When Ag2CuRu (P4mm, #99) is calculated with DFT-r2SCAN, the E_f is 0.33 eV per atom.

We ran DFT-PBEsol on BaSrFe4P4 (Cmmm, #65) and found that its E_f is -0.91 eV per atom.

We ran DFT-HSE06 on PtGaGe (F-43m) (on the lattice of CoGaGe) and found that its near-Fermi-level density of states (DOS, window half-width ≈ 0.2 eV) is 0.263 states/eV per atom and its Fermi velocity averaged over the Fermi surface is 11.55 10⁵ m/s.

We ran GFN1-xTB (tight binding) on In2Ga5P3As4 (R3m, #160) and found that its volume is 23.7 A^3/atom.

When Ba2Sb2O5 (P2_1/c, #14) is calculated with DFT-PBEsol, the volume is 17.4 A^3/atom.

When BSF (R3m) is calculated with r2SCAN+D3(BJ), the volume is 13.5 A^3/atom.

When CuGe2As3 (Cc, #9) is calculated with MACE-MPA-0 (machine-learned potential), the E_f is -0.03 eV per atom.

When HfNbAsP (P-6m2, #187) is calculated with DFT-r2SCAN, the near-Fermi-level density of states (DOS, window half-width ≈ 0.2 eV) is 0.415 states/eV per atom.

We ran AM05 on InGaV2O8 (C2/m) (remark: doubtful: it includes the strain energy of another functional's geometry) and found that its E_f is -2.19 eV per atom.

When Sr2SeH2 (I4/mmm) is calculated with DFT-PBEsol, the E_f is -1.16 eV per atom.

When FeB-type HfSi (Pnma) (+2.25% shear strain between [010] and [100]) is calculated with optPBE-vdW, the theoretical VBM–CBM gap is 0.00 eV.

We ran HSE06+BSE on LuO2 (C2/m) (remark: doubtful) and found that its binding energy of the lowest zero-momentum exciton is 1.640 eV, its lowest dipole-allowed exciton energy is 4.294 eV and its RI at 589 nm (incl. excitons) is 2.090.